{"formula": "(Mg, Ta)-codoped w-AlN with Mg on 25% and Ta on 12.5% of cation sites", "case": "(0001) film at -1% biaxial strain, one quasi-random Al30Mg12Ta6N48 cell", "xc": "r2SCAN+rVV10", "volume per cation site [Å^3]": 22.39, "c/a ratio": 1.600, "mean internal coordinate u": 0.3825, "mean in-plane stress (tensile positive) [GPa]": -3.5}
{"formula": "tetragonal (P42/nmc) HfO2 with Al on 3.12% of the cation sites and F on 1.56% of the anion sites", "case": "stress-free, one quasi-random Hf31AlO63F cell", "xc": "r2SCAN+rVV10", "remark": "the tetragonal cell is distorted, and is tetragonal only on average", "volume per cation site [Å^3]": 33.21}
{"formula": "wurtzite BeO with Zn on 8.33% of the cation sites", "case": "stress-free, one quasi-random Be44Zn4O48 cell", "xc": "r2SCAN+rVV10", "volume per cation site [Å^3]": 14.37, "c/a ratio": 1.621, "mean internal coordinate u": 0.3781}
{"formula": "wurtzite GaN containing 16.7 at.% yttrium relative to total cations", "case": "(0001) film at -3% biaxial strain, one quasi-random Ga40Y8N48 cell, uniform polarization reversal through the layered hexagonal structure", "xc": "r2SCAN+rVV10", "transition-state cell volume normalised by the number of cation sites [Å^3]": 25.31, "c/a ratio at the transition state": 1.808, "theoretical band gap Eg (at the transition state) [eV]": 1.7}
{"formula": "polar orthorhombic (Pca21) Hf0.5Zr0.5O2 with Ce on 6.25% of the cation sites", "case": "(001) film at +2% biaxial strain, one quasi-random Hf15Zr15Ce2O64 cell, uniform polarization reversal with the polar and spacer layers swapping roles", "xc": "r2SCAN+rVV10", "transition-state cell volume normalised by the number of cation sites [Å^3]": 35.17, "theoretical band gap Eg (at the transition state) [eV]": 2.3}
{"formula": "antipolar orthorhombic (Pbca) HfO2 with Sr on 3.12% of the cation sites and compensating vacancies on 1.56% of the O sites", "case": "clamped to the polar phase's (111) plane at +2% biaxial strain, in its own lowest orientation, one quasi-random Hf31SrO63 cell", "xc": "r2SCAN+rVV10", "volume per cation site [Å^3]": 34.10, "mean in-plane stress (tensile positive) [GPa]": 7.8}
{"formula": "wurtzite GaN with Mg on 12.5% of the cation sites and Ti on 12.5% of the cation sites", "case": "stress-free, one quasi-random Ga36Mg6Ti6N48 cell, lowest unconstrained path found for polarization reversal in 48 formula units", "xc": "r2SCAN+rVV10", "transition-state cell volume normalised by the number of cation sites [Å^3]": 23.69, "c/a ratio at the transition state": 1.623, "theoretical band gap Eg (at the transition state) [eV]": 2.0}
{"formula": "wurtzite Al0.67Sc0.33N containing 2.08 at.% gadolinium relative to total cations", "case": "stress-free, one quasi-random Al31Sc16GdN48 cell, lowest unconstrained path found for polarization reversal in 48 formula units", "xc": "r2SCAN+rVV10", "remark": "4f levels left out", "transition-state cell volume normalised by the number of cation sites [Å^3]": 23.63, "c/a ratio at the transition state": 1.526, "theoretical band gap Eg (at the transition state) [eV]": 3.1}
{"formula": "Ti-doped orthorhombic Pbcn Hf0.5Zr0.5O2 with 6.25% of cation sites doped", "case": "clamped to the polar phase's (001) plane at 0% biaxial strain, in its own lowest orientation, one quasi-random Hf15Zr15Ti2O64 cell", "xc": "r2SCAN+rVV10", "volume per cation site [Å^3]": 36.72, "mean in-plane stress (tensile positive) [GPa]": 5.4}
{"formula": "wurtzite AlN containing 8.33 at.% lutetium relative to total cations", "case": "(0001) film at +3% biaxial strain, one quasi-random Al44Lu4N48 cell", "xc": "r2SCAN+rVV10", "volume per cation site [Å^3]": 22.40, "c/a ratio": 1.506, "mean internal coordinate u": 0.3946, "mean in-plane stress (tensile positive) [GPa]": 11.3}
{"formula": "Al,Sc-codoped t-Hf0.5Zr0.5O2 (P42/nmc) with 3.12% Al and 3.12% Sc on the cation sublattice and 1.56% of O sites vacant for charge compensation", "case": "stress-free, one quasi-random Hf15Zr15AlScO63 cell", "xc": "r2SCAN+rVV10", "remark": "the tetragonal cell is distorted, and is tetragonal only on average", "volume per cation site [Å^3]": 33.17}
{"formula": "non-polar orthorhombic (Pbcn) HfO2 with Zr on 75% of the cation sites, with the dopants filling adjacent cation planes in turn, normal to the polar phase's b axis", "case": "stress-free, Zr24Hf8O64 cell", "xc": "r2SCAN+rVV10", "volume per cation site [Å^3]": 36.75}